compound & symmetry & method & maximum local moment m_max [μB] & magnetic polarization J [T] & spin polarization ratio at the Fermi energy (absolute value) [%] & energetic preference for ferromagnetism over the lowest-lying alternative ordering [meV per magnetic atom] \\
\hline
MnFe3Al4 & P4/mmm & r²SCAN & 2.98 & 0.06 & 14 & -78 \\